NiSiO3 [C2/c] was studied in HSE06 hybrid DFT, where its highest spin magnetic moment among all atomic sites equals 1.770 μ_B. Within HSE12, the (100) surface of NdSF [P4/nmm] (3.9 Å film) is found to have a highest spin magnetic moment among all atomic sites of 2.923 μ_B. Within vdW-DF2, a sheet of CoSb2O3Br2 [P-1] (1 layer) (remark: not the ground state) is found to have a highest spin magnetic moment among all atomic sites of 2.493 μ_B. Te substituting for Cl (next to 6 Cs) in Cs3Ag2Cl3Br2 [Fmmm] (1 in 9) was studied in r2SCAN meta-GGA (remark: doubtful), where its highest spin magnetic moment among all atomic sites equals 0.812 μ_B. Na2FeSe2 [Ibam] was studied in r2SCAN meta-GGA (remark: not the ground state), where its highest spin magnetic moment among all atomic sites equals 3.398 μ_B. Within r2SCAN meta-GGA, CoCrO4 [Cmcm, no. 63] is found to have a highest spin magnetic moment among all atomic sites of 2.544 μ_B. Within DFT (PBEsol), La2FeSnO6 [R-3, no. 148] (remark: not the ground state) is found to have a highest spin magnetic moment among all atomic sites of 3.417 μ_B. Within r²SCAN+SOC, Li3CeSb2 [P-3m1] (remark: doubtful: the moment doesn't fit the electron count, so bands are partly filled on this k-mesh) is found to have a highest spin magnetic moment among all atomic sites of 0.943 μ_B and a magnitude of the largest atomic orbital magnetic moment of 0.452 μ_B. A neutral Sn antisite on the Se site (next to 3 Ca, 1 Mn and 2 Sn) in Ca2MnSnSe4 [P2/m, no. 10] (cell size N_atoms = 32) was studied in r2SCAN meta-GGA, where its highest spin magnetic moment among all atomic sites equals 4.632 μ_B. The (001) surface of RbFeS2 [C2/c, no. 15] (9.5 Å thin film) was studied in r2SCAN meta-GGA, where its highest spin magnetic moment among all atomic sites equals 2.207 μ_B. Within MS-PBEl, FeCuO3 [R-3, no. 148] (remark: not the ground state) is found to have a highest spin magnetic moment among all atomic sites of 1.615 μ_B. The (001) surface of MgV4S8 [F-43m] (14.6 Å film) was studied in DFT (PBEsol), where its highest spin magnetic moment among all atomic sites equals 1.458 μ_B.